Computed values

Within r²SCAN, a (11-2) slab of Ni3Pt7 (C2/m) is found to have an adsorption energy of the undissociated H2O molecule with the r²SCAN meta-GGA of -0.67 eV.
Within r2SCAN+U, Ca4MnO5 (I4/m) is found to have a formation energy from the elements of -3.01 eV per atom.